Calculated properties

* AuAl in Pnma: the learned potential PET-MAD, at its own relaxed structure and not DFT's MLIP-relaxed volume 17.34 Å³ per atom, formation energy ΔEf with structures relaxed and evaluated by a machine-learned interatomic potential -0.400 eV/atom, formation energy with respect to competing phases, with relaxations and energies from the same ML interatomic potential 1 meV/atom [measured: AuAl (phase not stated): formation enthalpy = -18.5 kcal/mol, or -0.401 eV/atom (298 K)]
* Fe3RuAl8 in P4_2/mnm: DFT (PBEsol) modulus of elasticity in shear 119 GPa, Young's modulus of elasticity 287 GPa
* Cr2Se2IBr in Pm: r²SCAN+rVV10 (remark: the magnetic order is undecided) maximum atomic magnetic moment μ_max 2.97 μB, magnetization 0.47 T, min(E_non-FM) − EFM 1 meV per magnetic atom
* Mn2CuIn in F-43m, (100) surface: DFT (r2SCAN) surface energy per unit area 1.23 J m⁻²
* NaZnAl2N3 in Pnc2: DFT (r2SCAN) mass density 3.82 g cm⁻³, energy relative to competing phases 31 meV/atom, E_coh per atom 4.40 eV/atom
* TmPtScO5 in P3m1: DFT (r2SCAN) mass density 8.54 g cm⁻³, energy relative to competing phases 176 meV/atom
* Fe4CuAl5 in P4/m, double counting: fixed, bands: r2scan, kelvin: 600: r²SCAN+DMFT at 600 K with a fixed double counting, paramagnetic DMFT bandgap Eg in the PM phase 0.0 eV, largest long-lived local moment of the paramagnet along a single axis from dynamical mean-field theory 0.82 μB, largest instantaneous local magnetic moment along one axis from DMFT 1.78 μB
* Mg3MoN4 in C2: hybrid DFT (HSE06) computed minimum direct band gap 2.68 eV